Computed values

We ran one-shot HSE06 on r2SCAN+rVV10 orbitals and geometries on a free-standing (110) film of 8 cation layers cut from anatase (I41/amd) TiO2 (bare) (remark: not checked against measurements; these methods wrongly put other TiO2 phases below rutile) and found that its energy relative to the bulk rutile (P42/mnm) phase is 384.0 meV per cation and its energy of the crystal that it was cut from relative to the bulk rutile (P42/mnm) phase is -90.5 meV per cation.